Simulation summary

Formula & Symmetry & Case & Functional & Remark & Result \\
\hline
ZnAl$_2$Se$_4$ (zinc aluminum selenide) & No. 82 & N on the Se site ($\mathrm{N_{Se}}$) & r2SCAN with HSE06 band edges & - & unpaired electrons (charge +1) 0.00; unpaired electrons (charge 0) 1; unpaired electrons (charge -1) 0.00 \\
ordered MgSiAs$_{1.5}$P$_{0.5}$ & No. 5 & vacancy on the Si sublattice ($\mathrm{V_{Si}}$) & r2SCAN with HSE06 band edges & further charges may be stable & emission width at 300 K (electron capture at charge +1) 0.44 eV \\
Ga0.75In0.25TaO4 & P2/c & random alloy & DFT (r2SCAN) & - & mixing energy 10.9 meV/atom; interaction parameter 0.349 eV per shared site; density 8.22 g/cm³; volume above Vegard's law 0.1 % \\
Ba$_2$YTaO$_6$ (barium yttrium tantalate) & No. 225 & La on the Ba site ($\mathrm{La_{Ba}}$) & r2SCAN with HSE06 band edges & further charges may be stable; The perfect crystal gains by a distortion that a defect or a carrier set off in another calculation, so it is probably unstable at 0 K, and these numbers are for the undistorted form & unpaired electrons (charge +1) 0.00; unpaired electrons (charge 0) 1 \\
Ca2 Ni1 Sn2 & No. 12 & (20$\bar{1}$) facet, Ca termination above Ca and Sn & DFT (r2SCAN) & - & surface energy 0.6 J/m² \\
Ruddlesden-Popper distrontium titanate & No. 139 & Ti self-interstitial ($\mathrm{Ti_{i}}$) & r2SCAN with HSE06 band edges & further charges may be stable & transition level above valence band (+4/+3) 3.46 eV; transition level below conduction band (+4/+3) 0.06 eV \\
Ge7Si25 & P1 & Si vacancy, site 1a at 0.87 0.88 0.13 & r2SCAN with HSE06 band edges & further charges may be stable & emission width at 300 K (hole capture at charge -2) 0.24 eV \\
SiS$_2$ (silicon(IV) sulfide) & No. 14 & vacancy on the S sublattice ($\mathrm{V_{S}}$), atomic position 4e: 0.25, 0.14, 0.49 & r2SCAN+rVV10 with HSE06 band edges & - & zero phonon line (hole capture at charge -1) 3.57 eV; relaxation energy (hole capture at charge -1) 0.78 eV; mean phonon energy (hole capture at charge -1) 37 meV; lower bound on the Huang Rhys factor (hole capture at charge -1) 21.2; classical barrier to nonradiative capture (hole capture at charge -1) 2.50 eV; emission peak if radiative (hole capture at charge -1) 2.79 eV \\
Ga1 Pd2 U1 & No. 62 & (100) facet, U termination above Ga & DFT (r2SCAN) & - & outer atoms move out from slab middle (U) -0.24 Å \\
Cd3O2S & Cc & N on O's site, site 4a at 0.41 0.26 0.64, in the growth that favours it most & r2SCAN with HSE06 band edges & further charges may be stable & formation energy with Fermi level in mid gap 2.94 eV \\
Ca1 Ga1 Sn1 & No. 194 & (10$\bar{1}$0) facet, 0.5 Ca (out of 2 Ca) termination above Ga (out of GaSn), Sn (out of GaSn), 1.5 Ca (out of 2 Ca) and GaSn & DFT (r2SCAN) & - & work function 3.4 eV \\
Gd2 O6 Ru1 & No. 15 & neutral vacancy on the Gd sublattice ($\mathrm{V_{Gd}}$), in the gadolinium-rich limit, 4e position at fractional coordinates 0, 0.63, 0.25 & DFT (r2SCAN) & - & unrelaxed formation energy 13.08 eV \\